Calculated properties

crystal & symmetry & case & method & result \\
\hline
AlN$_4$Sc$_2$Y & R$\bar{3}$m, No. 166 & (10$\bar{1}$0) in-plane biaxial strain of +0.8% & PBEsol & strain energy 1.877 meV per atom; average in-plane normal stress (+ tensile, − compressive) 3.305 GPa \\
4H-Ag & P63/mmc & -1% biaxial strain in the (0001) plane & EAM (force field) & strain energy 2.202 meV per atom; average in-plane normal stress (+ tensile, − compressive) -2.110 GPa \\
gamma-indium(II) selenide & R3m, No. 160 & uniaxially strained by -1.6% along [11$\bar{2}$0] & LDA & strain energy 1.327 meV per atom; uniaxial stress σ (positive in tension) -0.956 GPa \\
zinc tin antimonide (ZnSnSb$_2$) & I$\bar{4}$2d, No. 122 & (110) in-plane biaxial strain of -0.75% & PBEsol & strain energy 0.968 meV per atom; average in-plane normal stress (+ tensile, − compressive) -0.696 GPa \\